Computed values

interstitial O in amorphous InGaZnO4 (cooled at 270 K/ps), at a site where it rests at charge 0 as a peroxide ion, with O bonded to Zn at 1.91 Å, Ga at 2.05 Å, and O bonded to Ga at 1.98 Å, Zn at 1.99 Å by HSE06 (remark: a learned potential made the glass; not checked against measurements, and a related check on crystals missed; a single hole may be bound too weakly; one site in one model) -> (0/−1) acceptor level below the conduction band 1.10 eV, (−1/−2) double acceptor level below the conduction band 1.10 eV, (0/−1) acceptor level above the valence band 1.35 eV, (−1/−2) double acceptor level above the valence band 1.35 eV